Computed values

Ba2CeCd2As4 (R-3m), temperature: 600, bands: hse06, carriers: holes, doping: 19 by AMSET without the carriers' screening of phonons (r²SCAN's bands fitted to HSE06's, with spin-orbit coupling) -> thermoelectric power from AMSET for 10¹⁹ holes/cm³ at 600 K 297 μV/K, maximum p-type power factor at 600 K from AMSET 4.8 μW/(cm K²), maximum p-type power factor along the best axis at 600 K from AMSET 6.8 μW/(cm K²), best-to-worst-axis S²σ ratio at 600 K from AMSET, at the hole concentration that maximises the best-axis S²σ 6.6, ZT_max (p-type, T = 600 K, κ$_{ph}$ assumed) 0.22
PbCsSb (P6$_3$mc), temperature: 600, bands: hse06, carriers: holes, doping: 19 by AMSET without the carriers' screening of phonons (r²SCAN's bands fitted to HSE06's, with spin-orbit coupling) -> thermoelectric power from AMSET for 10¹⁹ holes/cm³ at 600 K 228 μV/K
Rh$_5$TlS$_8$ (C2/m), temperature: 600, bands: hse06, carriers: holes, doping: 19 by AMSET without the carriers' screening of phonons (r²SCAN's bands fitted to HSE06's, with spin-orbit coupling) -> thermoelectric power from AMSET for 10¹⁹ holes/cm³ at 600 K 485 μV/K, maximum p-type power factor at 600 K from AMSET 12.5 μW/(cm K²), maximum p-type power factor along the best axis at 600 K from AMSET 16.2 μW/(cm K²), best-to-worst-axis S²σ ratio at 600 K from AMSET, at the hole concentration that maximises the best-axis S²σ 1.6, ZT_max (p-type, T = 600 K, κ$_{ph}$ assumed) 0.61
In$_2$HgTe$_4$ (P$\bar{4}$2m), temperature: 600, bands: hse06, carriers: holes, doping: 19 by AMSET without the carriers' screening of phonons (r²SCAN's bands fitted to HSE06's, with spin-orbit coupling) -> thermoelectric power from AMSET for 10¹⁹ holes/cm³ at 600 K 410 μV/K, maximum p-type power factor at 600 K from AMSET 12.9 μW/(cm K²), maximum p-type power factor along the best axis at 600 K from AMSET 12.9 μW/(cm K²), best-to-worst-axis S²σ ratio at 600 K from AMSET, at the hole concentration that maximises the best-axis S²σ 1.0, ZT_max (p-type, T = 600 K, κ$_{ph}$ assumed) 0.55
BiAlNaSb$_3$ (Pnma), temperature: 600, bands: hse06, carriers: holes, doping: 19 by AMSET without the carriers' screening of phonons (r²SCAN's bands fitted to HSE06's, with spin-orbit coupling) -> thermoelectric power from AMSET for 10¹⁹ holes/cm³ at 600 K 228 μV/K, maximum p-type power factor at 600 K from AMSET 9.8 μW/(cm K²), maximum p-type power factor along the best axis at 600 K from AMSET 16.9 μW/(cm K²), best-to-worst-axis S²σ ratio at 600 K from AMSET, at the hole concentration that maximises the best-axis S²σ 24.6, ZT_max (p-type, T = 600 K, κ$_{ph}$ assumed) 0.44
CuAsTeSe (Pnma), temperature: 600, bands: hse06, carriers: holes, doping: 19 by AMSET without the carriers' screening of phonons (r²SCAN's bands fitted to HSE06's, with spin-orbit coupling) -> thermoelectric power from AMSET for 10¹⁹ holes/cm³ at 600 K 438 μV/K, maximum p-type power factor at 600 K from AMSET 25.2 μW/(cm K²), maximum p-type power factor along the best axis at 600 K from AMSET 42.7 μW/(cm K²), best-to-worst-axis S²σ ratio at 600 K from AMSET, at the hole concentration that maximises the best-axis S²σ 4.0, ZT_max (p-type, T = 600 K, κ$_{ph}$ assumed) 0.97
MgNa$_2$Si (P6$_3$/mmc), temperature: 600, bands: hse06, carriers: holes, doping: 19 by AMSET without the carriers' screening of phonons (r²SCAN's bands fitted to HSE06's, with spin-orbit coupling) -> thermoelectric power from AMSET for 10¹⁹ holes/cm³ at 600 K 215 μV/K, maximum p-type power factor at 600 K from AMSET 49.1 μW/(cm K²), maximum p-type power factor along the best axis at 600 K from AMSET 72.7 μW/(cm K²), best-to-worst-axis S²σ ratio at 600 K from AMSET, at the hole concentration that maximises the best-axis S²σ 35.8, ZT_max (p-type, T = 600 K, κ$_{ph}$ assumed) 1.49
In$_3$SbTe$_3$ (Cm), temperature: 600, bands: hse06, carriers: holes, doping: 19 by AMSET without the carriers' screening of phonons (r²SCAN's bands fitted to HSE06's, with spin-orbit coupling) -> thermoelectric power from AMSET for 10¹⁹ holes/cm³ at 600 K 363 μV/K, maximum p-type power factor at 600 K from AMSET 7.8 μW/(cm K²), maximum p-type power factor along the best axis at 600 K from AMSET 20.0 μW/(cm K²), best-to-worst-axis S²σ ratio at 600 K from AMSET, at the hole concentration that maximises the best-axis S²σ 28.8, ZT_max (p-type, T = 600 K, κ$_{ph}$ assumed) 0.38
WHg$_3$O$_4$ (C2/c), temperature: 600, bands: hse06, carriers: holes, doping: 19 by AMSET without the carriers' screening of phonons (r²SCAN's bands fitted to HSE06's, with spin-orbit coupling) -> thermoelectric power from AMSET for 10¹⁹ holes/cm³ at 600 K 319 μV/K, maximum p-type power factor at 600 K from AMSET 2.5 μW/(cm K²), maximum p-type power factor along the best axis at 600 K from AMSET 3.7 μW/(cm K²), best-to-worst-axis S²σ ratio at 600 K from AMSET, at the hole concentration that maximises the best-axis S²σ 3.1, ZT_max (p-type, T = 600 K, κ$_{ph}$ assumed) 0.13